amorphous Si3N4 with 4.3 NH2 and 4.3 NH per nm², band of the Si-N stretch of NH2 bonded to Si (mixed with the wag of NH2 bonded to Si; the lower in wavenumber of 2 such; one mode per cell) at the reacting site before the step N-H* + SiMe3(NMe2) → N-SiMe3* + HNMe2, 1.2 nm² cell by r2SCAN+rVV10 (remark: not checked against measurements; one small patch, and a learned potential made the glass) => IR band intensity per simulation cell (electric field along the surface normal) 19 km/mol
low-cristobalite SiO₂(101) with surface chlorine at an areal density of 4.9 nm⁻², surface Cl atom (bonded to Ga of the adsorbate; 0.7 Å above the adsorbate-free surface's top heavy atom) beside reacted GaMe3 (split into C2H6ClGa (with Cl from the slab, with no bond to the surface) and CH3 (on Si)), at a coverage of 0.61/nm² by r2SCAN+rVV10 (remark: other products may be lower) => Cl–Ga(ads) bond length 2.19 angstrom
amorphous Ga-Zn oxide (Ga:Zn = 2:1), Ga atom (bonded to 4 O; 2.19 Å from the defect) at an O vacancy (charge 0; the missing O was bonded to 3 Ga; nearest metals Ga at 1.5 Å, Ga at 1.9 Å, Ga at 2.2 Å, Ga at 3.1 Å and Zn at 3.4 Å) by r2SCAN (remark: such values missed their lab check; a learned potential made the glass; includes a lasting rearrangement of the glass) => ⁷¹Ga quadrupolar coupling constant C_Q 34.1 MHz, EFG asymmetry parameter η 0.20
elementary step CH₃OH* → CH₃O* + H* on CO-covered Ru(0001) with 5.9 preadsorbed CO per nm², slab area 1.02 × 10⁻¹⁴ cm² per cell by r2SCAN+rVV10//rev-vdW-DF2 (remark: not checked against measurements) => reaction energy with each species adsorbed separately -0.53 eV
O-vacancy–2H complex near the interface of an Al₂O₃ overlayer on GaN(0001), interface 1, GaN (0001) (Ga face)/amorphous Al₂O₃, d = 1.1 Å into the Al₂O₃ by HSE06 (remark: one site in one model; a metastable level; this method missed its lab check) => (+1/0) charge transition level above the VBM of GaN 1.39 eV
SiO₂ on Si₀.₇₅Ge₀.₂₅(001) pseudomorphic to Si, Si atom (bonded to 3 Si at 2.35 to 2.41 Å and 1 Ge at 2.58 Å; 3.6 Å from the defect's centre; 7.7 Å into the Si0.75Ge0.25 from the interface) at a Ge vacancy (charge 0; 7.7 Å into the Si0.75Ge0.25 from the interface) in a stack by HSE06 ΔSCF (remark: atoms' shifts narrowly missed their lab check; one small model of the interface; the alloy is an ordered stand-in; the frozen core made Si's shifts 12% too large in test molecules) => Si 2p core-level shift relative to the mean binding energy inside defect-free Si₀.₇₅Ge₀.₂₅ 0.08 eV
Re_2 supported on CH₃-passivated Si(111), every top-layer Si atom capped by a single CH₃, adsorbed without reacting with the surface by r2SCAN+rVV10 (remark: this method missed its lab check; rests on an intact structure that is metastable against reacting with the surface) => energy of the heaped or upright form relative to the flat-lying form 0.08 eV
Zr atom occupying an Ti site in amorphous TiB₂, arithmetic mean over sites by PBEsol on r2SCAN geometries (remark: not checked against measurements; a learned potential made the glass) => energy of substitution with Zr and Ti chemical potentials taken from the bulk elements 0.40 eV
elementary step CH₃CH₂OH* → CH₃CH₂O* + H* on CH₂CHCH₂-covered Mo(110) with 2.7 preadsorbed CH₂CHCH₂ per nm², slab area 1.12 × 10⁻¹⁴ cm² per cell by r2SCAN+rVV10//rev-vdW-DF2 (remark: the same calculation in rev-vdW-DF2 missed its lab check on clean surfaces' barriers) => intrinsic activation energy of the surface step, from the adsorbed reactant 0.23 eV, Ea,rev (from separately adsorbed products) 1.97 eV, ETS(covered) − ETS(clean), both relative to the gas phase 0.26 eV
amorphous HfO2 on amorphous In2O3, O atom (bonded to 1 H at 1.03 Å and 3 In at 2.15 to 2.22 Å; bonded to the added H; 5.0 Å into the amorphous In2O3 from the interface) at N on O's site with added H (charge +6; 4.6 Å into the amorphous In2O3 from the interface) in a stack by r2SCAN ΔSCF on HSE06 geometries (remark: atoms' shifts narrowly missed their lab check; one small model of the interface; includes a wider rearrangement of the stack; an unsure alignment; atoms move off their sites) => O 1s CLS vs. mean BE inside defect-free a-In₂O₃ 1.14 eV
clean GaN(101̄0) slab, surface Ga atom (bonded to 3 N, and to O of the adsorbate; 0.1 Å below the adsorbate-free surface's top heavy atom) beside reacted AlMe2(OiPr) (split into C4H10AlO (on Ga and N) and CH3 (on Ga)), at a coverage of 1.01/nm² by r2SCAN on r2SCAN+rVV10 geometries (remark: other products may be lower) => net Bader charge of the gallium atom in the ground state 1.65 e, final-state Bader charge of Ga, including the core-hole charge 1.97 e
bixbyite indium sesquioxide (Ia3̄), Pd at the In position (PdIn), charge 0, spin 1/2, on the In site with 6 O at a mean 2.18 Å, about Ci symmetry, nucleus: In with 6 O at 2.14 to 2.24 Å, 3.35 Å from the atom with the most spin, mean of 2 alike, the lower in axial coupling's size of 2 such by HSE06 (remark: rough, as it's sensitive to the k-mesh; the isotropic part lacks core polarization) => isotropic part of the ¹¹⁵In hyperfine interaction -35.1 MHz, axial component of the ¹¹⁵In hyperfine tensor, (A∥ − a_iso)/2 0.77 MHz
beta-Ga2O3 (C2/m), interstitial C, charge +1, spin 1/2, about C1 symmetry, nucleus: Ga with 6 O at 1.92 to 2.07 Å, 2.68 Å from the atom with the most spin by HSE06 (remark: this charge is never the stable one) => ⁶⁹Ga quadrupole coupling constant -13.6 MHz, EFG asymmetry parameter η 0.65, integrated spin magnetization in the atom's Voronoi volume 0.013 electrons, s-projected spin magnetization within the atom's PAW sphere 0.010 electrons, p-orbital spin population in the atom's PAW sphere 0.007 electrons, d-orbital spin population in the atom's PAW sphere 0.002 electrons
ordered AlSb₀.₅As₀.₅ (P4̄m2), Co at the Al position (CoAl), atomically ordered alloy by r2SCAN+rVV10 with HSE06 band edges (remark: this method missed its lab check on levels) => ZPL position for electron capture by a center of charge 0 0.78 eV, Franck-Condon shift dFC for capture of an electron by a center of charge 0 0.18 eV, average phonon energy for electron capture in charge state 0 33 meV, HR factor S, lower limit (e⁻ capture, charge state 0) 5.3, classical barrier for electron capture by multiphonon emission at a center of charge 0 0.52 eV, full width at half maximum of the emission band at 300 K for electron capture at charge 0 0.24 eV
bare monoclinic HfO2(001), Cl atom (bonded to Hf) of intact adsorbed HfCl4, coverage 0.95 per nm² by PBEsol ΔSCF on r2SCAN+rVV10 geometries (remark: its lab check passed, but had no case like this; the surface is metastable, as it has a lower form; partly dissociated, with a bond stretched by over 18%; a bond of the surface opens) => Cl 2p3/2 core-level binding energy (CLBE, from the surface's pre-adsorption vacuum level, aligned to one measured peak) 203.80 eV
polar Pca2_1 Hf₀.₅Zr₀.₅O₂(001) slab between the Zr faces of two ZrB₂(0001) electrodes shorted together, 8 cation planes thick, ordered alloy, AlB2-type ZrB2 strained to fit the film, abrupt single-domain model, polarization counted from cubic fluorite, polarized from bottom to top, with one O moved from the film's outermost layer into the electrode at the top interface, one per 79 Å², neutral cell by r2SCAN+rVV10 (remark: not checked against measurements; the moved atom left the layer that it was put in; the film became distorted at an interface) => defect-induced change in total Bader electron population of the bottom electrode's host atoms -0.02, excess Bader electron count due to the defect, summed over the top electrode's own atoms -0.94, Bader charge of the displaced O -1.40 e, depth of the moved O beyond the electrode's first metal plane -1.32 angstrom
AlH(CH₃)I* → Al(CH₃)I* + H* step on the (001) face of Al/Cu-terminated η2-CuAl, indexed with b < c < a by optB88-vdW//rev-vdW-DF2 (remark: the same calculation in rev-vdW-DF2 missed its lab check; no saddle was found on the path) => E_max(proposed path) − E(adsorbed reactant) 0.52 eV, highest energy on the proposed pathway, relative to the vapor-phase reactant -1.72 eV
a-In–Ga–Zn–O with cation ratio In:Ga:Zn = 3:2:1, In atom (bonded to 6 O; 3.96 Å from the defect) at interstitial H (charge -1; as a hydroxyl; nearest metals Ga at 2.3 Å, In at 2.3 Å, In at 2.6 Å, In at 2.9 Å and Ga at 2.9 Å) by r2SCAN (remark: not checked against measurements; a learned potential made the glass; it may ionize in a larger cell; metals trap two of the electrons, and in HSE06 such forms are almost never as stable as charge +1; without the cell's charged background, about 0.2 eV higher per unit of positive charge; with the core hole its sign may differ) => In 1s binding energy shift in the initial-state approximation, relative to the In mean in the pristine film 0.12 eV, initial-state In 1s core-level binding energy shift relative to the same atom in the defect-free structure 0.12 eV
low-density amorphous InGaZnO₄ (4.75 g/cm³), O atom (neighbours Ga at 1.82 Å (which has 4 O), Ga at 1.85 Å (4 O), In at 2.15 Å (5 O); 3.75 Å from the defect) at an O vacancy (charge +2; the missing O was bonded to 1 In, 1 Ga and 2 Zn; nearest metals Zn at 1.9 Å, Ga at 2.2 Å, In at 2.6 Å, Zn at 2.7 Å and Zn at 3.0 Å), broadening = 1 eV, energy calibrated to expt. ZnO peak by r2SCAN with a full core hole (remark: not checked against measurements; a learned potential made the glass; includes a lasting rearrangement of the glass) => O K-edge XAS peak cross-section (1st of 5 peaks) 0.90 Mb, maximum cross-section σ_max of O K-edge absorption peak 2 of 5 0.88 Mb, O K-edge absorption cross section at the 3rd of 5 peaks 0.43 Mb, O K-edge absorption cross section at the 4th of 5 peaks 0.47 Mb, O K-edge absorption cross section at the 5th of 5 peaks 0.47 Mb
amorphous In-Ga-Zn oxide (In:Ga:Zn = 2:1:2), O atom (bonded to 2 In and 1 Ga; 3.98 Å from the defect) at an O vacancy holding one H (charge -1; as H on metal; the missing O was bonded to 3 In and 1 Ga; nearest metals Ga at 1.8 Å, In at 2.2 Å, In at 2.4 Å, In at 2.5 Å and Ga at 3.4 Å) by LAK on r2SCAN geometries (remark: such values missed their lab check; a learned potential made the glass; it may ionize in a larger cell; metals trap two of the electrons, and in HSE06 such forms are almost never as stable as charge +1) => oxygen-17 quadrupolar coupling C_Q 5.57 MHz
O vacancy with added N near the amorphous SiO₂/amorphous InGaZnO₄ interface, z = 3.1 Å into amorphous InGaZnO₄, with z = 0 at interface 2 by HSE06 (remark: one site in one model; a metastable level; includes a wider rearrangement of the stack; this method missed its lab check) => +3/+2 trap level above the valence band edge of amorphous InGaZnO₄ 1.49 eV
a-In-Ga-O (cation ratio In:Ga = 1:1), O atom (bonded to 1 In and 2 Ga; 3.23 Å from the defect) at interstitial H (charge -1; as H on metal; nearest metals In at 1.8 Å, In at 2.1 Å, In at 3.1 Å, Ga at 3.3 Å and Ga at 3.3 Å) by r2SCAN (remark: not checked against measurements; a learned potential made the glass; usually not the lowest form at this charge; includes a lasting rearrangement of the glass; without the cell's charged background, about 0.2 eV higher per unit of positive charge; with the core hole its sign may differ) => O 1s binding energy shift in the initial-state approximation, relative to the O mean in the pristine film 0.18 eV, initial-state O 1s core-level binding energy shift relative to the same atom in the defect-free structure -0.02 eV
a-In-Zn-O (cation ratio In:Zn = 1:2), Zn atom (bonded to 4 O; 3.83 Å from the defect) at interstitial H (charge -1; as a hydroxyl; nearest metals Zn at 2.5 Å, Zn at 2.6 Å, Zn at 2.7 Å, Zn at 2.8 Å and Zn at 2.9 Å) by HSE06 on r2SCAN geometries (remark: such values missed their lab check; a learned potential made the glass; it may ionize in a larger cell; metals trap two of the electrons, and in HSE06 such forms are almost never as stable as charge +1; includes a lasting rearrangement of the glass) => ⁶⁷Zn C_Q 16.3 MHz
a-In–Ga–Zn–O with cation ratio In:Ga:Zn = 1:3:6, O atom (bonded to 4 Zn; 3.16 Å from the defect) at an O vacancy holding one H (charge -1; as H on metal; the missing O was bonded to 1 Ga and 2 Zn; nearest metals Ga at 1.8 Å, Zn at 1.9 Å, Zn at 2.5 Å, Ga at 2.9 Å and Zn at 3.4 Å) by HSE06 on r2SCAN geometries (remark: such values missed their lab check; a learned potential made the glass; it may ionize in a larger cell; metals trap two of the electrons, and in HSE06 such forms are almost never as stable as charge +1; the sign means little, as η is near 1) => oxygen-17 quadrupolar coupling C_Q 1.50 MHz